{"formula": "B2 Cr1 Mn1 O6", "sg": "P-1", "xc": "GGA-PBE", "magnetic moment [μB/atom]": 0.00}
{"formula": "Ag1 O8 P2 Ti1", "sg": "C2/m", "xc": "r²SCAN", "magnetic moment [μB/atom]": 0.00}
{"formula": "Ag1 Ba2 Ga1 O4", "sg": "P4/mmm", "xc": "r²SCAN", "magnetic moment [μB/atom]": 0.00}
{"formula": "In2 P1 Re8", "sg": "P4/mmm", "xc": "r²SCAN", "magnetic moment [μB/atom]": 0.00}
{"formula": "Ge1 O6 Sr2 Zr1", "sg": "R32", "xc": "r²SCAN", "magnetic moment [μB/atom]": 0.00}
{"formula": "CeSi5", "sg": "Immm", "xc": "GGA-PBE", "magnetic moment [μB/atom]": 0.00}
{"formula": "Au2 Be2 Y1", "sg": "I4/mmm", "xc": "r²SCAN", "magnetic moment [μB/atom]": 0.00}
{"formula": "Al3 Fe5", "sg": "I4/mmm", "xc": "r²SCAN", "magnetic moment [μB/atom]": 1.49}